Simulation summary

With DFT (r2SCAN), we obtain for trigonal Cs3Cm(PO4)2 [P-3m1] a distance to the next valence band of its spin of 0.13 eV.

With DFT (r2SCAN), we obtain for rhombohedral LiGa(CO3)2 [R-3] a mean Bader charge (Li) of 0.92 e, a mean Bader charge (Ga) of 2.09 e, a mean Bader charge (C) of 2.40 e and a mean Bader charge (O) of -1.30 e.

With r2SCAN+rVV10 shifted to the HSE06 gap, we obtain for orthorhombic ZnInF3 [Cmcm] an onset of direct absorption at 10 per μm of 0.61 eV and an efficiency of an ideal solar cell 0.5 μm thick by direct absorption of 18.4 %.

Calculations on La2Pd8P [Amm2] with DFT (r2SCAN) yield a states at the Fermi level of 0.39 per eV per atom.

With DFT (r2SCAN), we obtain for rhombohedral MgHf2Rh4Zn [R-3m] a calculated band gap of 0.00 eV.

With DFT (r2SCAN), we obtain for BaCa4Cu2N4 [P4/ncc] a distance to the next valence band of 0.00 eV.

Calculations on Ti2MoPt [Fm-3m] with DFT (r2SCAN) yield an absorption of a small sphere in water (400 to 700 nm) of 7.5 μm²/μm³ and an absorption of a small sphere in water (700 to 1350 nm) of 2.9 μm²/μm³.

Calculations on rhombohedral Na4Sc3NpS8 [R-3m] with r2SCAN shifted to the HSE06 gap yield a calculated onset above band gap of 0.02 eV, an onset of direct absorption at 10 per μm of 2.15 eV, a direct absorption at 589 nm of 7.9 per μm and an efficiency of an ideal solar cell 0.5 μm thick by direct absorption of 31.7 %.

With DFT (r2SCAN), we obtain for cubic Sc2PtAg [Fm-3m] a states at Fermi level with spin-orbit coupling of 0.58 per eV per atom.

With DFT (r2SCAN), we obtain for ScAgAl2 [Pnma] a mean Bader basin volume (Sc) of 12.4 Å³, a mean Bader basin volume (Ag) of 25.2 Å³ and a mean Bader basin volume (Al) of 17.0 Å³.

With DFT (r2SCAN), we obtain for monoclinic Na2ReF7 [C2/c] a formation energy of -2.67 eV/atom.

With DFT (r2SCAN), we obtain for orthorhombic YSc3Cu2 [Pmc2_1] a plasma frequency of 1.89 eV, a rms Fermi velocity of 1.80 ×10⁵ m/s, a resistivity times mean free path of 28.5 ×10⁻¹⁶ Ω m², a lowest plasma frequency of 1.35 eV, a highest plasma frequency of 2.41 eV and a resistivity times mean free path along best axis of 19.4 ×10⁻¹⁶ Ω m².

With hybrid DFT (HSE06), we obtain for Mn2TiO4 [P4322] a calculated least direct gap of 2.87 eV.

With DFT (r2SCAN), we obtain for Co2Ni3Cu [P-3m1] a nearest neighbours (Ni–Ni) of 2.45 Å, a nearest neighbours (Co–Ni) of 2.46 Å and a nearest neighbours (Ni–Cu) of 2.47 Å.

With r2SCAN+U, we obtain for monoclinic Ba2CdNpO6 [P2_1/c] an energy above hull of 0.0 meV/atom and a density of 7.52 g/cm³.

With DFT (r2SCAN), we obtain for orthorhombic ScNiAl3 [Pnma] an electrons per atom (filled shells, Sc 3d) of 1.9, a band centre from the Fermi level (filled shells, Sc 3d) of -1.66 eV, an electrons per atom (filled shells, Ni 3d) of 8.9, a band centre from the Fermi level (filled shells, Ni 3d) of -2.54 eV, an electrons per atom (filled shells, Al 3p) of 2.3 and a band centre from the Fermi level (filled shells, Al 3p) of -3.48 eV.

Calculations on orthorhombic Sc2PtAl [Pmm2] with DFT (r2SCAN) yield a mean interband ε2 from 800 to 2500 nm of 27.

With r2SCAN+U shifted to the HSE06 gap, we obtain for monoclinic ZnCrO(PO4) [C2/c] a refractive index at long wavelengths of 1.81, an electronic permittivity of 3.28, a refractive index at 589 nm of 1.84, a birefringence at long wavelengths of 0.124, a birefringence at 589 nm of 0.134 and a Abbe number of 44.

Calculations on orthorhombic IrPTe [Pbca] with r2SCAN shifted to the HSE06 gap yield a refractive index at 589 nm (along a) of 4.78, a refractive index at 589 nm (along b) of 4.53 and a refractive index at 589 nm (along c) of 5.04.

With r2SCAN+U+rVV10, we obtain for monoclinic KNaFe2Cl6 [C2/c] a calculated least direct gap of 3.11 eV.

With r2SCAN+rVV10, we obtain for monoclinic Cs2La2PaS6 [C2/m] a volume of 34.2 Å³/atom.

With DFT (r2SCAN), we obtain for Na3B5O8S [P21/c] an electrons per atom (filled shells, B 2p) of 1.2, a band centre from the valence band top (filled shells, B 2p) of -6.41 eV, an electrons per atom (filled shells, O 2p) of 4.9, a band centre from the valence band top (filled shells, O 2p) of -4.52 eV, an electrons per atom (filled shells, S 3p) of 4.9 and a band centre from the valence band top (filled shells, S 3p) of -1.11 eV.

With DFT (r2SCAN), we obtain for hexagonal Ti6CrBi2 [P-62m] a density of 7.43 g/cm³.

With r2SCAN shifted to the HSE06 gap, we obtain for monoclinic Pb3Zr2TiO9 [Cm] a refractive index at long wavelengths of 2.32, an electronic permittivity of 5.39, a refractive index at 589 nm of 2.40, a birefringence at long wavelengths of 0.072, a birefringence at 589 nm of 0.087 and a Abbe number of 22.